Computed values

When Ir$_{4}$Pt$_{4}$CuNi$_{5}$ [P$\bar{1}$] is calculated with DFT-HSE06 (remark: doubtful: it includes the strain energy of another functional's geometry), the mixing energy relative to Ir$_{2}$Pt$_{2}$Cu$_{3}$ and Ir$_{2}$Pt$_{2}$Ni$_{3}$ in the C2/m structure is 19.15 meV/atom.